{"compound": "PaCrSb2O8", "space_group": "Cmmm", "method": "r2SCAN+U", "per-atom electron population of the occupied Cr(3d) states": 4.1, "occupied Cr 3d band centre relative to E_F [eV]": -4.04, "per-atom electron population of the occupied Pa(6d) states": 1.5, "occupied Pa 6d band centre relative to E_F [eV]": -6.22, "per-atom electron population of the occupied Pa(5f) states": 1.5, "occupied Pa 5f band centre relative to E_F [eV]": -4.55}
{"compound": "Pt2RhNi", "space_group": "P4/mmm", "method": "r2SCAN", "Ni–Pt nearest-neighbor distance [Å]": 2.62, "nearest-neighbour Rh–Rh distance [Å]": 2.72}